Q: What does ωB97X-D3(BJ) give for the reactant complex of the gas-phase oxidative addition Rh(Me-amd)(CO) + CH3CH2I → Rh(Me-amd)(C2H5)I(CO) (singlet; Me-amd: N,N'-dimethylacetamidinate)?
A: The scissile C–I bond distance is 2.14 Å, the Mayer bond order of the C–I bond broken in the reaction is 0.99, the distance between the Rh and C atoms that become bonded in the reaction is 3.59 Å, the Mayer bond order (MBO) of the Rh–C bond created during the reaction is 0.00, the distance between the Rh and I atoms that become bonded in the reaction is 2.59 Å and the Mayer bond order (MBO) of the Rh–I bond created during the reaction is 0.58.